DFT results

crystal  symmetry  system  theory  remark  smallest-magnitude principal value of the ²⁷Al hyperfine tensor [MHz]  intermediate-magnitude principal value of the ²⁷Al hyperfine tensor [MHz]  largest-magnitude principal value of the ²⁷Al hyperfine tensor [MHz]
wurtzite AlN  P63mc  S on N's site next to Ti on Al's site, charge 0, spin 1, about C3v symmetry, nucleus: Al with 4 N at 1.89 to 1.93 Å, 4.35 Å from the atom with the most spin  HSE  the isotropic part lacks core polarization  -2.20  -2.20  -2.31